Calculated properties

- TaVO4 in I-4m2, #119: r2SCAN meta-GGA (remark: doubtful: it includes the strain energy of another functional's geometry) formation energy per atom -2.9 eV atom⁻¹
- CrVW2N4 in Pmm2, #25, 2 + 2 superlattice: PET-OMat-S (machine-learned potential) formation energy per atom -0.5 eV atom⁻¹
- MnFeCo4Ni2 in P3m1, 2 + 2 superlattice: r2SCAN meta-GGA (remark: doubtful: it includes the strain energy of another functional's geometry) formation energy per atom 0.1 eV atom⁻¹
- ZrSnSe2S2 in Cmm2, 2 + 2 superlattice: SCAN (remark: doubtful: it includes the strain energy of another functional's geometry) formation energy per atom -0.9 eV atom⁻¹
- NaLiClI in R3m: PET-MAD-S 1.6+D3(BJ) (machine-learned potential) formation energy per atom -1.9 eV atom⁻¹
- PtCs2C2 in P-3m1, #164: DFT (PBE) (remark: doubtful: it includes the strain energy of another functional's geometry) formation energy per atom -0.2 eV atom⁻¹
- Ga2Al2P2AsSb in Cm, #8, 2 + 2 superlattice: PET-OMAD-S (machine-learned potential) formation energy per atom -0.3 eV atom⁻¹
- Bi2MnTe4, 2D sheet: vdW-DF-cx (remark: doubtful: it includes the strain energy of another functional's geometry) formation energy per atom -0.1 eV atom⁻¹
- A15 Nb3Ge: MACE-MPA-0 (machine-learned potential) formation energy per atom -0.3 eV atom⁻¹
- MoHfN2 in P-3m1, #164: DFT (PBE) formation energy per atom -0.8 eV atom⁻¹
- VMoS2TeSe in P3m1, #156, 1 + 1 superlattice: LAK (remark: doubtful: it includes the strain energy of another functional's geometry) formation energy per atom -0.7 eV atom⁻¹
- PtK2S2 in Immm, #71: DFT (PBEsol) (remark: doubtful: it includes the strain energy of another functional's geometry) formation energy per atom -1.0 eV atom⁻¹